With r²SCAN, we obtain for AlAuCuTi (space group #216) a λ at the reflectance dip of 540 nm and a reflectance at the dip of 36 %.
With r²SCAN, we obtain for SrMg5Ir2 (space group Immm) a λ at the reflectance dip of 430 nm and a reflectance at the dip of 47 %.
With r²SCAN+rVV10, we obtain for PSe$_{5}$Y$_{5}$ (space group #12) a λ at the reflectance dip of 650 nm and a reflectance at the dip of 8 %.
With r²SCAN, we obtain for Pd$_{3}$S$_{2}$Sn$_{2}$ (space group #199) a λ at the reflectance dip of 530 nm and a reflectance at the dip of 41 %.
With r²SCAN, we obtain for Al$_{2}$Fe$_{3}$W (space group #123) a λ at the reflectance dip of 400 nm and a reflectance at the dip of 43 %.
With r²SCAN, we obtain for Ga$_{2}$LaRh$_{3}$ (space group #191) a λ at the reflectance dip of 410 nm and a reflectance at the dip of 44 %.
With r²SCAN, we obtain for AlCuS$_{4}$Ti (space group #74) a λ at the reflectance dip of 440 nm and a reflectance at the dip of 24 %.
With r²SCAN+rVV10, we obtain for PdSe2 (space group R-3m) a λ at the reflectance dip of 400 nm and a reflectance at the dip of 58 %.
With r²SCAN+rVV10, we obtain for As$_{2}$La$_{6}$PSb$_{3}$ (space group #12) a λ at the reflectance dip of 560 nm and a reflectance at the dip of 31 %.
With r²SCAN, we obtain for Ca2AgGe3 (space group Fmmm) a λ at the reflectance dip of 700 nm and a reflectance at the dip of 41 %.
With r²SCAN, we obtain for Ag$_{5}$Mg$_{3}$ (space group #123) a λ at the reflectance dip of 460 nm and a reflectance at the dip of 64 %.
Calculations on Al$_{4}$TiZr (space group #216) with r²SCAN yield a λ at the reflectance dip of 570 nm and a reflectance at the dip of 55 %.
With r²SCAN, we obtain for BiPd$_{4}$Sb$_{3}$Sr$_{2}$ (space group #115) a λ at the reflectance dip of 460 nm and a reflectance at the dip of 22 %.
Calculations on Sr3Fe2PdO9 (space group P-3m1) with r²SCAN+U yield a λ at the reflectance dip of 680 nm and a reflectance at the dip of 24 %.
Calculations on BaGaMg$_{2}$Ni (space group #123) with r²SCAN yield a λ at the reflectance dip of 720 nm and a reflectance at the dip of 42 %.
With r²SCAN, we obtain for Ge$_{2}$Rh$_{4}$Zn (space group #123) a λ at the reflectance dip of 420 nm and a reflectance at the dip of 42 %.
With r²SCAN, we obtain for AuCu$_{2}$In$_{4}$ (space group #166) a λ at the reflectance dip of 610 nm and a reflectance at the dip of 75 %.
With r²SCAN, we obtain for Ag$_{2}$Au$_{4}$Ca$_{3}$ (space group #12) a λ at the reflectance dip of 750 nm and a reflectance at the dip of 53 %.
With r²SCAN, we obtain for ScMgAgAu (space group F-43m) a λ at the reflectance dip of 390 nm and a reflectance at the dip of 34 %.
Calculations on PTe$_{3}$Y$_{4}$ (space group #65) with r²SCAN+rVV10 yield a λ at the reflectance dip of 600 nm and a reflectance at the dip of 23 %.
With r²SCAN, we obtain for CdCePd$_{6}$ (space group #123) a λ at the reflectance dip of 610 nm and a reflectance at the dip of 50 %.
Calculations on Cu$_{3}$GaSn$_{4}$Sr$_{2}$ (space group #115) with r²SCAN yield a λ at the reflectance dip of 480 nm and a reflectance at the dip of 49 %.
Calculations on S$_{3}$Ti$_{2}$ (space group #11) with r²SCAN yield a λ at the reflectance dip of 690 nm and a reflectance at the dip of 28 %.
With r²SCAN, we obtain for TiRh (space group P4/mmm) a λ at the reflectance dip of 530 nm and a reflectance at the dip of 46 %.
With r²SCAN+rVV10, we obtain for TmTe3 (space group Cmcm) a λ at the reflectance dip of 460 nm and a reflectance at the dip of 25 %.
Calculations on Nb$_{2}$Te (space group #129) with r²SCAN+rVV10 yield a λ at the reflectance dip of 480 nm and a reflectance at the dip of 45 %.
With r²SCAN+rVV10, we obtain for MoSbTa (space group #129) a λ at the reflectance dip of 450 nm and a reflectance at the dip of 47 %.
Calculations on Ca$_{2}$HfPt$_{4}$Si$_{3}$ (space group #115) with r²SCAN yield a λ at the reflectance dip of 520 nm and a reflectance at the dip of 39 %.
With r²SCAN, we obtain for Cu$_{4}$LaSi$_{3}$ (space group #123) a λ at the reflectance dip of 580 nm and a reflectance at the dip of 36 %.
With r²SCAN, we obtain for Au$_{2}$P$_{2}$Sn (space group #63) a λ at the reflectance dip of 650 nm and a reflectance at the dip of 47 %.
Calculations on BaRh$_{2}$Sn (space group #194) with r²SCAN yield a λ at the reflectance dip of 490 nm and a reflectance at the dip of 44 %.
Calculations on PtSi$_{2}$Y$_{3}$Zn$_{3}$ (space group #189) with r²SCAN yield a λ at the reflectance dip of 480 nm and a reflectance at the dip of 44 %.